Simulation summary

Within r2SCAN+rVV10, the band of the O-H stretch of hydrogen-bonded OH bonded to Si (the lower in wavenumber of 2 such; one mode per cell) at the reacting site after the step Sn-O-H* + HfCl4 → Sn-O-HfCl3* + HCl (earlier: SnCl4 binds at O-H and loses Cl as HCl, then H2O replaces the grafted group's Cl with OH, releasing HCl (three times)) on OH-terminated α-cristobalite SiO₂(101) with 4.9 single Si-OH groups per nm² (1.6 nm² cell) (remark: such values missed their lab check in r2SCAN+rVV10; the product may have lower forms; rough for a hydrogen-bonded group) is found to have an anharmonic wavenumber (Morse estimate) of 3361 cm-1.